Calculated properties

Q: What does r²SCAN shifted to the HSE06 gap give for GaSnF5 (Immm)?
A: The onset of direct absorption at 1 per μm is 5.36 eV, the calculated onset above band gap is 1.04 eV, the onset of direct absorption at 10 per μm is 5.42 eV, the direct absorption at 589 nm is 0.00 per μm and the efficiency of an ideal solar cell 0.5 μm thick by direct absorption is 0.0 %.

Q: What does r²SCAN+rVV10 shifted to the HSE06 gap give for NiH3IO6·6H2O (Pc)?
A: The onset of direct absorption at 1 per μm is 5.72 eV, the calculated onset above band gap is 1.41 eV, the onset of direct absorption at 10 per μm is 6.62 eV, the direct absorption at 589 nm is 0.00 per μm and the efficiency of an ideal solar cell 0.5 μm thick by direct absorption is 0.0 %.